Compound  Space group  Method  Result
SrRhZn2  Cmcm  r2SCAN meta-GGA  E_f -0.41 eV per atom
tetragonal Ra₃VO₅  I4/mcm, #140  r2SCAN+U  V 3d PDOS per atom integrated over occupied states 3.1; VBM-referenced center of mass of the occupied V 3d partial DOS -4.34 eV; O 2p PDOS per atom integrated over occupied states 5.2; VBM-referenced center of mass of the occupied O 2p partial DOS -4.01 eV
cubic hafnium(IV) nitride  -  r2SCAN + SOC  SOC-induced split-off energy of the valence band 0.24 eV; valence-band spin splitting Δv 0.00 meV; spin-splitting energy ΔE (CB) 6 meV
tetragonal Sr₂La₄As₃O₂  I4/mmm, #139  r2SCAN+rVV10  As 4p PDOS per atom integrated over occupied states 4.2; DOS-weighted average of E − EF over occupied As 4p states -2.66 eV; O 2p PDOS per atom integrated over occupied states 4.8; DOS-weighted average of E − EF over occupied O 2p states -5.17 eV